compound  space group  case  method  remark  result
Pb₆SSe₂Te₃  #156  In substitutional on Pb (In_{Pb}) (site 1 of 6), 1 in every 18 substituted  DFT (r2SCAN)  -  net spin magnetic moment per cell 1 Bohr magnetons; maximum atom-resolved spin moment 0.249 Bohr magnetons
strontium orthostannate  #64  In substitutional on Sn (In_{Sn}), 1 in every 4 substituted  DFT-PBEsol  -  net spin magnetic moment per cell 1 Bohr magnetons; maximum atom-resolved spin moment 0.154 Bohr magnetons
Bi₂O₂BrI  -  neutral Bi on the I site (Bi_{I}) in a sheet, 24-atom supercell  DFT-PBEsol  doubtful: the moment doesn't fit the electron count, so bands are partly filled on this k-mesh  net spin magnetic moment per cell 0.667 Bohr magnetons; maximum atom-resolved spin moment 0.355 Bohr magnetons
TaNbO5  P2/m  neutral Nb interstitial, 28-atom cell  hybrid DFT (HSE06)  doubtful  net spin magnetic moment per cell 0.500 Bohr magnetons; maximum atom-resolved spin moment 0.500 Bohr magnetons
ZnCu₂SiS₂Te₂  #42  Cl substitutional on S (Cl_{S}), 1 in every 8 substituted  r2SCAN+D4  -  net spin magnetic moment per cell 1 Bohr magnetons; maximum atom-resolved spin moment 0.217 Bohr magnetons
nickel orthosilicate  #227  Sc substitutional on Ni (Sc_{Ni}), 1 in every 16 substituted  BEEF-vdW  -  net spin magnetic moment per cell 29 Bohr magnetons; maximum atom-resolved spin moment 1.567 Bohr magnetons
RhPtPd6  P4/mmm  Co substituting for Pd (next to 8 Pd, 2 Pt and 2 Rh), 1 in 24  DFT (r2SCAN)  doubtful  net spin magnetic moment per cell 17.14 Bohr magnetons
ZnGa2S4  P-42m  Ag substituting for Zn, 1 in 4  WC  doubtful: the moment doesn't fit the electron count, so bands are partly filled on this k-mesh  net spin magnetic moment per cell 0.525 Bohr magnetons; maximum atom-resolved spin moment 0.074 Bohr magnetons
Cr₄ZnMnS₈  #119  Ti substitutional on Cr (Ti_{Cr}), 1 in every 8 substituted  DFT-PBEsol  -  net spin magnetic moment per cell 10 Bohr magnetons; maximum atom-resolved spin moment 3.707 Bohr magnetons
Al₂Mg₃Se₆  #146  Cu substitutional on Mg (Cu_{Mg}), 1 in every 9 substituted  DFT (r2SCAN)  -  net spin magnetic moment per cell 1 Bohr magnetons; maximum atom-resolved spin moment 0.306 Bohr magnetons
Zn₃MgS₄  #215  As substitutional on S (As_{S}), 1 in every 16 substituted  DFT (LDA)  -  net spin magnetic moment per cell 0.999 Bohr magnetons; maximum atom-resolved spin moment 0.506 Bohr magnetons
NbTi₃N₄  #221  Fe substitutional on Ti (Fe_{Ti}), 1 in every 12 substituted  DFT (r2SCAN)  doubtful  net spin magnetic moment per cell 3.429 Bohr magnetons
Ag2CO3  P21/m  Ru substituting for Ag, 1 in 12  SCAN+rVV10  -  net spin magnetic moment per cell 3 Bohr magnetons
CaMg5P4  P-3m1  neutral P vacancy (next to 3 Ca and 4 Mg), 40-atom cell  DFT-PBEsol  doubtful: the moment doesn't fit the electron count, so bands are partly filled on this k-mesh  net spin magnetic moment per cell 0.883 Bohr magnetons; maximum atom-resolved spin moment 0.028 Bohr magnetons
SnMnNa₂Se₄  #82  neutral Sn vacancy (V_{Sn}), 32-atom supercell  DFT (r2SCAN)  -  net spin magnetic moment per cell 0.000 Bohr magnetons; maximum atom-resolved spin moment 3.863 Bohr magnetons
VMg₃O₄  #13  neutral vanadium on the Mg site (site 2 of 3), 32-atom supercell  DFT (r2SCAN)  -  net spin magnetic moment per cell 3 Bohr magnetons; maximum atom-resolved spin moment 2.304 Bohr magnetons
PtRb₃H₅  #127  Au substitutional on Pt (Au_{Pt}), 1 in every 4 substituted  DFT-PBEsol  -  net spin magnetic moment per cell 1 Bohr magnetons; maximum atom-resolved spin moment 0.017 Bohr magnetons
Mo₃WTaN₅  #156  Mn substitutional on W (Mn_{W}), 1 in every 4 substituted  DFT-PBEsol  doubtful  net spin magnetic moment per cell 3 Bohr magnetons
γ-Ta₂Ba₄O₉  #176  Sr substitutional on Ta (Sr_{Ta}), 1 in every 4 substituted  r2SCAN+D3(BJ)  -  net spin magnetic moment per cell 3 Bohr magnetons; maximum atom-resolved spin moment 0.948 Bohr magnetons
Al₂In₄P₅Sb  #1  Sn substitutional on P (Sn_{P}) (site 4 of 5), 1 in every 10 substituted  PBEsol+D3  doubtful  net spin magnetic moment per cell 0.393 Bohr magnetons; maximum atom-resolved spin moment 0.057 Bohr magnetons
SnNa₂Br₄  #65  In substitutional on Sn (In_{Sn}), 1 in every 4 substituted  AM05  -  net spin magnetic moment per cell 1 Bohr magnetons; maximum atom-resolved spin moment 0.384 Bohr magnetons
BiMg₂AsO₆  #63  Cl substitutional on O (Cl_{O}) (4-fold site), 1 in every 24 substituted  r2SCAN+D4  doubtful: the moment doesn't fit the electron count, so bands are partly filled on this k-mesh  net spin magnetic moment per cell 0.630 Bohr magnetons; maximum atom-resolved spin moment 0.041 Bohr magnetons
β-lithium phosphate  -  N substitutional on O (N_{O}) (site 3 of 3), 1 in every 16 substituted  AM05  -  net spin magnetic moment per cell 1 Bohr magnetons; maximum atom-resolved spin moment 0.746 Bohr magnetons
red lead  #55  Bi substitutional on Pb (Bi_{Pb}) (site 1 of 2), 1 in every 12 substituted  rev-vdW-DF2  doubtful: the moment doesn't fit the electron count, so bands are partly filled on this k-mesh  net spin magnetic moment per cell 0.771 Bohr magnetons; maximum atom-resolved spin moment 0.108 Bohr magnetons